Computed values

derived from AMSET without the carriers' screening of phonons (r2SCAN's bands fitted to HSE06's, with spin-orbit coupling), and from the phonons' Boltzmann equation (r2SCAN) run on La(CN2)Cl [P21/m] finished: dimensionless figure of merit at 900 K, optimised over electron concentration, with the phonon thermal conductivity scaled from 300 K = 0.223
r2SCAN, for the best-conducting or the mean polarisation run on In2Ti6O [C2/m] (remark: above a zero of ε1 at 0.18 eV that is too damped to count) finished: Epl of the lowest plasmon mode (best-conducting or average polarization) = 14.41 eV
hybrid DFT (HSE06) run on Ca2AgTaO6 [P21/m] finished: HSE06 hole complexity factor = 3.8, HSE06 hole effective mass along the lightest direction = 0.62 mₑ, largest principal hole effective mass (HSE06) = 18.23 mₑ, smallest HSE06-calculated vertical energy distance from the hole band to the next band near the VB edge = 0.00 eV, assured p-type complexity factor at the HSE06 level = 2.4, assured hole density-of-states effective mass (HSE06) = 2.41 mₑ
DFT (r2SCAN) run on Nb4C3 [C2/m] finished: density = 7.68 g/cm^3, energy relative to competing phases = 8 meV/atom, cohesion energy = 7.61 eV per atom, total density of states (TDOS) at EF = 0.40 per eV per atom
DFT (r2SCAN) run on Cd3Te2S [Cc], temperature: 300 finished: r2SCAN BTE lattice thermal conductivity along c at 300 K = 3.86 W m⁻¹ K⁻¹
r2SCAN, from the optical spectrum run on Mo5Ge3 [I4/mcm] finished: Drude plasma frequency = 3.17 eV
r2SCAN+U run on ilmenite-type PbCaO3 finished: calculated bandgap energy = 1.98 eV
DFT (r2SCAN) run on Y4GeSe3 [I4/mmm] finished: volume = 24.4 A^3/atom
Boltzmann equation in r2SCAN run on GaGeO3 [P-31m] finished: relative coherence contribution to the lattice thermal conductivity at 300 K (BTE, r2SCAN) = 1.00 %, max/min LTC anisotropy at 300 K (DFT-r2SCAN + BTE) = 2.01, lattice thermal conductivity along the least conductive direction at 300 K (BTE, r2SCAN) = 21.65 W m⁻¹ K⁻¹, mean relative phonon linewidth at 300 K (r2SCAN) = 0.9 %, κl,avg at T = 300 K (r²SCAN) = 36.2 W m⁻¹ K⁻¹
DFT (r2SCAN) run on In4CdP4Se [R3m] finished: r2SCAN Boltzmann-transport lattice thermal conductivity κl along the best-conducting direction at 300 K = 16.08 W m⁻¹ K⁻¹
phonons alone in r2SCAN, at 300 K run on PtBa2 [R-3m] finished: electron MFP at 300 K from r²SCAN = 18.3 nm
DFT (r2SCAN) run on Rh4NiCa2B4 [Fmmm] finished: shear elastic modulus = 95 GPa, Young's modulus of elasticity = 239 GPa
DFT (r2SCAN) run on Ni2ErP2 [I4/mmm], (0 0 1) face, nonmagnetic calculation finished: work function = 2.88 eV
DFT (r2SCAN) run on CuZn3InS5 [P1], (010) surface finished: surface energy σ = 0.46 J m⁻²
HSE06 with spin-orbit coupling where it matters, averaged at 300 K, over all directions run on Zn2OS [I-42d] finished: ⟨mh*⟩ (HSE06) = 1.32 mₑ
MPB, on r2SCAN+rVV10 with the gap of HSE06 run on chalcopyrite GaLiTe2 finished: shortest wavelength with anomalous dispersion in a waveguide = 850 nm
MPB, on r2SCAN with the gap of HSE06 run on BaTe3O7 [P21/c] finished: shortest wavelength with anomalous dispersion in a waveguide = 689 nm
DFT (r2SCAN) run on GaPd2La [Pnma] finished: density = 8.80 g/cm^3, energy relative to competing phases = -24 meV/atom, cohesion energy = 4.64 eV per atom, total density of states (TDOS) at EF = 0.46 per eV per atom
r2SCAN+rVV10 run on ZrTeS [P-3m1], temperature: 300 finished: four-phonon contribution to the total scattering rate of heat-carrying phonons at 300 K (BTE, r2SCAN) = 5.3 %, phonon mean free path at 50% cumulative lattice thermal conductivity at 300 K (BTE, r2SCAN) = 51.6 nm
DD-RSH-CAM with spin-orbit coupling run on AlAuTe2 [Ibam] finished: calculated bandgap energy = 1.55 eV
strained cells' levels (r2SCAN, without spin-orbit coupling) run on ilmenite NaBiO3 [R-3] finished: conduction-band deformation potential = 3.9 eV
r2SCAN+D4 run on Sc2SiI2 [R-3m] finished: formation energy = -1.17 eV per atom
DFT (PBEsol) run on ScV2Al4 [I4/mmm] finished: net magnetization = 0.00 μ_B/atom
vdW-DF-cx run on 2H-WTe2 [P63/mmc] finished: formation energy = -0.06 eV per atom [measured: WTe2 (Pmn21): formation enthalpy -38 kJ/mol, or -0.131 eV/atom (single crystal, 298.15 K, fluorine combustion calorimetry)]